DFT results

Within r²SCAN, tetragonal ScHf2AuN [P4/mmm] is found to have a states at the Fermi level per eV per atom of its element (Sc 3d) of 0.39, a states at the Fermi level per eV per atom of its element (Hf 5d) of 0.50, a states at the Fermi level per eV per atom of its element (Au 5d) of 0.13 and a states at the Fermi level per eV per atom of its element (N 2p) of 0.039. La$_2$Ni$_3$GaSi$_4$ [P$\bar{4}$m2] was studied in r²SCAN, where its nearest neighbours (Ni–Si) equals 2.35 Å, its nearest neighbours (Ga–Si) equals 2.48 Å and its nearest neighbours (La–Si) equals 3.12 Å. A15 V$_3$Ir [Pm$\bar{3}$n] was studied in r²SCAN, where its computed band gap equals 0.00 eV. In the lab, V3Ir (Pm-3n) shows a band gap of 0 eV (A15, a metal, no gap). Within r²SCAN, Zr$_4$ZnAs [P4/mcc] is found to have a field gradient Vzz (Zr) of 5.30 ×10²¹ V/m², a field gradient's asymmetry (Zr) of 0.27, a quadrupole coupling size (Zr) of 22.5 MHz, a highest NQR line (Zr) of 6.67 MHz, a field gradient Vzz (Zn) of 2.43 ×10²¹ V/m² and a field gradient's asymmetry (Zn) of 0.00. Na2FeIO6 [P21/c] was studied in r²SCAN, where its mean Bader charge (Na) equals 0.89 e, its mean Bader charge (Fe) equals 1.94 e, its mean Bader charge (I) equals 3.66 e and its mean Bader charge (O) equals -1.23 e. Mn4ZnInN2 [P-6m2] was studied in r²SCAN, where its states at the Fermi level per eV per atom of its element (Mn 3d) equals 0.34, its states at the Fermi level per eV per atom of its element (Zn 3d) equals 0.007, its states at the Fermi level per eV per atom of its element (In 5s) equals 0.12, its states at the Fermi level per eV per atom of its element (In 5p) equals 0.26 and its states at the Fermi level per eV per atom of its element (N 2p) equals 0.17. CaYbC2Br [P-1] was studied in r²SCAN, where its permittivity at 633 nm (ε1) equals 1.0 and its permittivity at 633 nm (ε2) equals 1.9. Within r²SCAN, PbCd$_2$UO$_6$ [R$\bar{3}$] is found to have an electrons per atom (filled shells, Pb 6s) of 1.9, a band centre from the valence band top (filled shells, Pb 6s) of -5.53 eV, an electrons per atom (filled shells, Pb 6p) of 0.9, a band centre from the valence band top (filled shells, Pb 6p) of -3.39 eV, an electrons per atom (filled shells, Cd 4d) of 9.9 and a band centre from the valence band top (filled shells, Cd 4d) of -7.17 eV. Within r²SCAN, Pd$_5$Cu$_4$Ag [P4/mmm] is found to have an energy of formation of -0.11 eV/atom. LaPdGaN [P4/nmm] was studied in r²SCAN, where its mean Bader basin volume (La) equals 20.8 Å³, its mean Bader basin volume (Pd) equals 19.6 Å³, its mean Bader basin volume (Ga) equals 13.9 Å³ and its mean Bader basin volume (N) equals 15.9 Å³. Within r²SCAN, LaPtAs [P6$_3$/mmc] is found to have a colour CIELAB (L*) of 70, a colour CIELAB (a*) of -3, a colour CIELAB (b*) of 4 and a colour CIELAB (C*) of 5. Cs$_3$PbGe$_2$Br$_9$ [P$\bar{3}$m1] was studied in r2SCAN+rVV10, where its field gradient Vzz (Pb) equals -0.72 ×10²¹ V/m², its field gradient's asymmetry (Pb) equals 0.00, its field gradient Vzz (Ge) equals 0.021 ×10²¹ V/m², its field gradient's asymmetry (Ge) equals 0.00, its quadrupole coupling size (Ge) equals 0.098 MHz and its highest NQR line (Ge) equals 0.016 MHz. Within r²SCAN, V$_4$Mo$_3$Ru [Pmmm] is found to have a volume of 14.0 Å³/atom. RbTl$_2$GaF$_6$ [P2$_1$/c] was studied in r²SCAN, where its volume equals 18.2 Å³/atom. LaNi$_2$Sn$_2$ [I4/mmm] was studied in r²SCAN, where its density equals 7.88 g/cm³. Mg$_4$AlSn [P4/mmm] was studied in r²SCAN (remark: metallic, and in good metals electrons carry most of the heat), where its electronic thermal conductivity by Wiedemann Franz at 300 K equals 48 W/(m K), its bulk over shear modulus equals 1.68, its longitudinal sound speed equals 5.39 km/s, its transverse sound speed equals 3.11 km/s, its mean sound speed equals 3.45 km/s, its Debye temperature equals 351 K and its minimum lattice thermal conductivity equals 0.75 W/(m K). C$_{22}$H$_{23}$ClN$_2$O$_3$ [P1] was studied in r2SCAN+rVV10, where its mean electron mass equals 8.90 m_e. Within r²SCAN, YCoAl5 [P4/mmm] is found to have a mean interband ε2 from 800 to 2500 nm of 21. Ti$_3$Pd$_4$Sb$_4$ [I$\bar{4}$2m] was studied in r²SCAN, where its energy above hull equals 0.0 meV/atom, its cohesive energy equals 4.35 eV/atom, its density equals 7.55 g/cm³ and its formation energy with spin-orbit coupling equals -0.653 eV/atom. Within r²SCAN, Gd$_4$CoCd [F$\bar{4}$3m] is found to have an electrons per atom (filled shells, Cd 4d) of 9.9 and a band centre from the Fermi level (filled shells, Cd 4d) of -8.83 eV. Mg8PtIn2 [Immm] was studied in r²SCAN, where its absorption of a small sphere in water (400 to 700 nm) equals 9.3 μm²/μm³ and its absorption of a small sphere in water (700 to 1350 nm) equals 4.0 μm²/μm³. Within r2SCAN+rVV10, CoAuTe$_4$ [P2/m] is found to have a log moment slope with log volume of -0.82 and a hydrostatic bulk modulus of 37.5 GPa. Within r²SCAN, HfNiCu [I4mm] is found to have a field gradient Vzz (Hf) of 5.23 ×10²¹ V/m², a field gradient's asymmetry (Hf) of 0.00, a quadrupole coupling size (Hf) of 426 MHz, a highest NQR line (Hf) of 91.3 MHz, a field gradient Vzz (Ni) of -2.69 ×10²¹ V/m² and a field gradient's asymmetry (Ni) of 0.00. RuRhPd2 [R3m] was studied in r²SCAN, where its states at the Fermi level equals 1.45 per eV per atom.